{"compound": "CuCoGe2", "space_group": "#31", "method": "PET-OMat-S (machine-learned potential)", "remark": "without LO-TO splitting", "highest Γ-point phonon frequency [1/cm]": 256}
{"compound": "Si7Ge", "space_group": "#215", "method": "GFN1-xTB (tight binding)", "polycrystalline transverse sound velocity [km/s]": 4.223, "elastic-constant Debye temperature T_D [K]": 497.2}
{"compound": "In2SeS", "space_group": "#164", "system": "nanosheet, 3-layer-thick film", "method": "DFT (LDA)", "CBM effective mass [m_0]": 0.15}
{"compound": "LiP5", "space_group": "#33", "method": "hybrid DFT (HSE06)", "computed width of the largest electronic gap close to E_F [eV]": 2.045, "computed energy separation between the highest filled and lowest empty states [eV]": 2.045}
{"compound": "GaScY2N4", "space_group": "#160", "method": "DFT-PBEsol", "C13 [GPa]": 97.93, "C33 [GPa]": 361.0, "C44 [GPa]": 85.46}
{"compound": "indium(III) nitride", "system": "(10-10) face, 12.4 Å thick layer", "method": "DFT (r2SCAN)", "remark": "doubtful: it includes the strain energy of another functional's geometry", "surface formation energy [J/m^2]": 1.4}
{"compound": "CrV4Ta", "space_group": "#216", "system": "Mo_Ta, site fraction 1/4", "method": "PET-OMat-S (machine-learned potential)", "energy of substitution [eV]": 0.4}
{"compound": "Y4As2S3", "space_group": "P-6m2", "method": "PET-OMat-S (machine-learned potential)", "highest phonon frequency at q = 0 for the cell used in the calculation [1/cm]": 357.2}